Task: estimate the DFT (r2SCAN) result for hexagonal CsSn₂ in #194.
Answer: volume 42.1 Å³ per atom

Task: estimate the PBEsol, harmonic result for tetragonal Ba₃S₅Ti in #140 (element: Ba).
Answer: root-mean-square displacement of Ba along one axis at 298 K by PBEsol 0.113 Å

Q: What does r2SCAN+rVV10 give for VCl2 in P-31c?
A: The largest atomic moment is 2.40 μB, the magnetisation is 0.00 T and the lead of parallel spins over the best other order is -113.5 meV per magnetic atom.

Q: What does r2SCANh give for cubic AgCs₂F₆Rb in #225?
A: The computed band gap is 2.71 eV.

Q: What does DFT (r2SCAN) give for MgMn4ZnAs4 in I-42m?
A: The largest atomic moment is 3.97 μB, the magnetisation is 0.00 T and the lead of parallel spins over the best other order is -444 meV per magnetic atom.

Task: estimate the DFT (r2SCAN) result for Ir2TiSi in P63/mmc.
Answer: volume 14.9 Å³ per atom

Q: What does DFT (r2SCAN) give for orthorhombic AgCa₄NiPt₄ in #47 (without spin polarization)?
A: The computed band gap is 0.00 eV.

Q: What does DFT (r2SCAN) give for rhombohedral LiMg₃O₅Sc in #160?
A: The shear modulus is 41 GPa and the Young's modulus is 108 GPa.